DFT results

r²SCAN run on Pt2CuAu6 in C2/m finished: volume = 16.4 Å³/atom